According to DFT-PBEsol, chalcopyrite CGSe (I-42d) has a C44 of 42.13 GPa, a Poisson's ratio (Hill) of 0.310, a polycrystalline longitudinal sound velocity of 4.460 km s⁻¹, a S-wave velocity of the polycrystalline material of 2.340 km s⁻¹ and a Debye temperature ΘD from the average sound velocity of 280.1 K. In experiments on it, the Debye temperature is 262 K (extrapolated to 0 K).
At the EAM (force field) level, Au5Cu3 (P4/mmm) shows a C44 of 60.84 GPa, a Poisson's ratio (Hill) of 0.384, a polycrystalline longitudinal sound velocity of 3.393 km s⁻¹, a S-wave velocity of the polycrystalline material of 1.473 km s⁻¹ and a Debye temperature ΘD from the average sound velocity of 200.5 K.
According to PET-OMat-S (machine-learned potential), IrAuSn4 (P4/mmm) has a C44 of 12.59 GPa, a Poisson's ratio (Hill) of 0.405, a polycrystalline longitudinal sound velocity of 3.142 km s⁻¹, a S-wave velocity of the polycrystalline material of 1.258 km s⁻¹ and a Debye temperature ΘD from the average sound velocity of 147.4 K.
According to DFT-PBEsol, In7P5Sb2 (R3m) has a C44 of 23.08 GPa, a Poisson's ratio (Hill) of 0.304, an empirical-model Hv of 3.890 GPa, a polycrystalline longitudinal sound velocity of 4.227 km s⁻¹, a S-wave velocity of the polycrystalline material of 2.243 km s⁻¹ and a Debye temperature ΘD from the average sound velocity of 246.2 K.
According to MACE-MPA-0 (machine-learned potential), SrAgGa3 (I4mm) has a C44 of 26.29 GPa, a Poisson's ratio (Hill) of 0.298, a polycrystalline longitudinal sound velocity of 3.475 km s⁻¹, a S-wave velocity of the polycrystalline material of 1.863 km s⁻¹ and a Debye temperature ΘD from the average sound velocity of 220.6 K.
According to optPBE-vdW, CoAlSb (F-43m) has a C44 of 51.09 GPa, a Poisson's ratio (Hill) of 0.298, a polycrystalline longitudinal sound velocity of 5.144 km s⁻¹, a S-wave velocity of the polycrystalline material of 2.761 km s⁻¹ and a Debye temperature ΘD from the average sound velocity of 355.3 K.
According to PET-OMat-S (machine-learned potential), V2CoC (R3m) has a C44 of 44.63 GPa, a Poisson's ratio (Hill) of 0.329, a polycrystalline longitudinal sound velocity of 6.757 km s⁻¹, a S-wave velocity of the polycrystalline material of 3.412 km s⁻¹ and a Debye temperature ΘD from the average sound velocity of 514.0 K.
According to PET-OMat-S (machine-learned potential), La2Rh2AlSi (P4mm) has a C44 of 14.94 GPa, a Poisson's ratio (Hill) of 0.306, a polycrystalline longitudinal sound velocity of 3.799 km s⁻¹, a S-wave velocity of the polycrystalline material of 2.010 km s⁻¹ and a Debye temperature ΘD from the average sound velocity of 238.3 K.
According to PET-OMat-S (machine-learned potential), ordered In0.4Ga0.4Al0.2Sb (I-4m2) has a C44 of 29.97 GPa, a Poisson's ratio (Hill) of 0.271, an empirical-model Hv of 3.379 GPa, a polycrystalline longitudinal sound velocity of 3.729 km s⁻¹, a S-wave velocity of the polycrystalline material of 2.090 km s⁻¹ and a Debye temperature ΘD from the average sound velocity of 216.9 K.
At the MACE-MPA-0 (machine-learned potential) level, HfPS (P4/nmm) shows a C44 of 48.22 GPa, a Poisson's ratio (Hill) of 0.301, a polycrystalline longitudinal sound velocity of 4.458 km s⁻¹, a S-wave velocity of the polycrystalline material of 2.380 km s⁻¹ and a Debye temperature ΘD from the average sound velocity of 312.0 K.
According to GAM, ordered Hg0.75Zn0.25Te (I-42m) has a C44 of 18.23 GPa, a Poisson's ratio (Hill) of 0.295, a polycrystalline longitudinal sound velocity of 2.636 km s⁻¹, a S-wave velocity of the polycrystalline material of 1.422 km s⁻¹ and a Debye temperature ΘD from the average sound velocity of 141.4 K.
According to SevenNet-0 (machine-learned potential), Ti4NbCo5 (P4/mmm) has a C44 of 21.92 GPa and a Poisson's ratio (Hill) of 0.447.
At the PET-OMat-S (machine-learned potential) level, CuAl2PS2 (I-4m2) shows a C44 of 48.59 GPa, a Poisson's ratio (Hill) of 0.299, a polycrystalline longitudinal sound velocity of 6.570 km s⁻¹, a S-wave velocity of the polycrystalline material of 3.516 km s⁻¹ and a Debye temperature ΘD from the average sound velocity of 435.1 K.
According to DFT-PBEsol, ordered In0.4Ga0.4Al0.2As (R3m) has a C44 of 29.69 GPa, a Poisson's ratio (Hill) of 0.274, an empirical-model Hv of 5.030 GPa, a polycrystalline longitudinal sound velocity of 4.561 km s⁻¹, a S-wave velocity of the polycrystalline material of 2.545 km s⁻¹ and a Debye temperature ΘD from the average sound velocity of 288.9 K.
At the PET-OMat-S (machine-learned potential) level, Ca2La2Ir (P4/mmm) shows a C44 of 14.52 GPa, a Poisson's ratio (Hill) of 0.299, a polycrystalline longitudinal sound velocity of 3.655 km s⁻¹, a S-wave velocity of the polycrystalline material of 1.959 km s⁻¹ and a Debye temperature ΘD from the average sound velocity of 194.8 K.
At the DFT-PBEsol level, Pd4ZnGaP (P4/mmm) shows a C44 of 49.73 GPa, a Poisson's ratio (Hill) of 0.404, a polycrystalline longitudinal sound velocity of 4.733 km s⁻¹, a S-wave velocity of the polycrystalline material of 1.903 km s⁻¹ and a Debye temperature ΘD from the average sound velocity of 263.5 K.